Computed values

sodium thallium indium fluoride (Na2TlInF6) (space group R3, No. 146) was studied in r2SCAN, where its EFG Vzz (Tl) equals 9.28 ×10²¹ V/m², its Tl quadrupolar asymmetry parameter ηQ equals 0.00, its EFG Vzz (In) equals 0.81 ×10²¹ V/m², its In quadrupolar asymmetry parameter ηQ equals 0.00, its In quadrupolar coupling constant CQ (absolute value) equals 15.1 MHz and its maximum indium nuclear quadrupole resonance (NQR) frequency equals 2.52 MHz.
intermetallic MgPd5Au2 (space group I4/mmm, No. 139) was studied in r2SCAN, where its EFG Vzz (Mg) equals -0.08 ×10²¹ V/m², its Mg quadrupolar asymmetry parameter ηQ equals 0.00, its Mg quadrupolar coupling constant CQ (absolute value) equals 0.404 MHz and its maximum magnesium nuclear quadrupole resonance (NQR) frequency equals 0.121 MHz.
platinum phosphide (Pt5P2) (space group C2/c, No. 15) was studied in r2SCAN, where its EFG Vzz (P) equals 1.80 ×10²¹ V/m² and its P quadrupolar asymmetry parameter ηQ equals 0.70.
Within r2SCAN, yttrium hafnium phosphide (Y3HfP4) (space group Cmmm, No. 65) is found to have an EFG Vzz (Hf) of -3.19 ×10²¹ V/m², a Hf quadrupolar asymmetry parameter ηQ of 0.74, a Hf quadrupolar coupling constant CQ (absolute value) of 260 MHz and a maximum hafnium nuclear quadrupole resonance (NQR) frequency of 52.5 MHz.
Within r2SCAN, scandium manganese silicide (ScMnSi) (space group P4/nmm, No. 129) is found to have an EFG Vzz (Sc) of -0.65 ×10²¹ V/m², a Sc quadrupolar asymmetry parameter ηQ of 0.00, a Sc quadrupolar coupling constant CQ (absolute value) of 3.44 MHz, a maximum scandium nuclear quadrupole resonance (NQR) frequency of 0.738 MHz, an EFG Vzz (Mn) of 1.05 ×10²¹ V/m² and a Mn quadrupolar asymmetry parameter ηQ of 0.00.
Ti2NH (space group P3m1) was studied in r2SCAN, where its EFG Vzz (N) equals 0.08 ×10²¹ V/m², its N quadrupolar asymmetry parameter ηQ equals 0.00, its N quadrupolar coupling constant CQ (absolute value) equals 0.038 MHz, its maximum nitrogen nuclear quadrupole resonance (NQR) frequency equals 0.029 MHz, its EFG Vzz (H) equals 0.34 ×10²¹ V/m² and its H quadrupolar asymmetry parameter ηQ equals 0.00.
Within r2SCAN, yttrium nickel gold carbide (Y2NiAuC) (space group P4/mmm, No. 123) is found to have an EFG Vzz (C) of -2.21 ×10²¹ V/m² and a C quadrupolar asymmetry parameter ηQ of 0.00.
Within r²SCAN+rVV10, C18H11IN2O (space group P-1, No. 2) is found to have an EFG Vzz (O) of -17.0 ×10²¹ V/m², an O quadrupolar asymmetry parameter ηQ of 0.02, an O quadrupolar coupling constant CQ (absolute value) of 10.5 MHz, a maximum oxygen nuclear quadrupole resonance (NQR) frequency of 3.16 MHz, an EFG Vzz (I) of 109 ×10²¹ V/m² and an I quadrupolar asymmetry parameter ηQ of 0.07.
Within r²SCAN+rVV10, C13H22SSi2 (space group P-1) is found to have an EFG Vzz (S) of -22.7 ×10²¹ V/m², a S quadrupolar asymmetry parameter ηQ of 0.79, a S quadrupolar coupling constant CQ (absolute value) of 38.0 MHz and a maximum sulfur nuclear quadrupole resonance (NQR) frequency of 20.9 MHz.
Within r2SCAN, scandium nickel arsenide (ScNiAs) (space group Pnma, No. 62) is found to have an EFG Vzz (Sc) of -1.32 ×10²¹ V/m², a Sc quadrupolar asymmetry parameter ηQ of 0.55, a Sc quadrupolar coupling constant CQ (absolute value) of 7.01 MHz, a maximum scandium nuclear quadrupole resonance (NQR) frequency of 1.46 MHz, an EFG Vzz (Ni) of 1.41 ×10²¹ V/m² and a Ni quadrupolar asymmetry parameter ηQ of 0.69.
Within r²SCAN+rVV10, Rb2(N3)Br (space group P4/mbm) is found to have an EFG Vzz (Rb) of 0.36 ×10²¹ V/m², a Rb quadrupolar asymmetry parameter ηQ of 0.00, a Rb quadrupolar coupling constant CQ (absolute value) of 1.16 MHz, a maximum rubidium nuclear quadrupole resonance (NQR) frequency of 0.579 MHz, an EFG Vzz (Br) of 0.28 ×10²¹ V/m² and a Br quadrupolar asymmetry parameter ηQ of 0.95.
Ba4Bi2P (space group C2/m) was studied in r²SCAN+rVV10, where its EFG Vzz (Bi) equals 55.9 ×10²¹ V/m², its Bi quadrupolar asymmetry parameter ηQ equals 0.28, its Bi quadrupolar coupling constant CQ (absolute value) equals 571 MHz, its maximum bismuth nuclear quadrupole resonance (NQR) frequency equals 94.5 MHz, its EFG Vzz (P) equals 2.41 ×10²¹ V/m² and its P quadrupolar asymmetry parameter ηQ equals 0.17.
Within r²SCAN+U, nickel iron tin oxide (NiFeSnO4) (space group Imma, No. 74) is found to have an EFG Vzz (Ni) of 1.70 ×10²¹ V/m², a Ni quadrupolar asymmetry parameter ηQ of 0.12, a Ni quadrupolar coupling constant CQ (absolute value) of 6.67 MHz, a maximum nickel nuclear quadrupole resonance (NQR) frequency of 3.34 MHz, an EFG Vzz (Fe) of 15.2 ×10²¹ V/m² and a Fe quadrupolar asymmetry parameter ηQ of 0.83.
NaAlGe2O6 (space group C2/c) was studied in r2SCAN, where its EFG Vzz (Na) equals -1.46 ×10²¹ V/m², its Na quadrupolar asymmetry parameter ηQ equals 0.90, its Na quadrupolar coupling constant CQ (absolute value) equals 3.67 MHz, its maximum sodium nuclear quadrupole resonance (NQR) frequency equals 2.07 MHz, its EFG Vzz (Al) equals -1.60 ×10²¹ V/m² and its Al quadrupolar asymmetry parameter ηQ equals 0.39.
intermetallic Ba2Pd4PtSn3 (space group P-4m2, No. 115) was studied in r2SCAN, where its EFG Vzz (Ba) equals -0.61 ×10²¹ V/m², its Ba quadrupolar asymmetry parameter ηQ equals 0.55, its Ba quadrupolar coupling constant CQ (absolute value) equals 3.50 MHz and its maximum barium nuclear quadrupole resonance (NQR) frequency equals 1.83 MHz.
Within r2SCAN, intermetallic PdCuIn4 (space group I422, No. 97) is found to have an EFG Vzz (Pd) of -4.06 ×10²¹ V/m², a Pd quadrupolar asymmetry parameter ηQ of 0.00, a Pd quadrupolar coupling constant CQ (absolute value) of 64.9 MHz, a maximum palladium nuclear quadrupole resonance (NQR) frequency of 19.5 MHz, an EFG Vzz (Cu) of -3.86 ×10²¹ V/m² and a Cu quadrupolar asymmetry parameter ηQ of 0.00.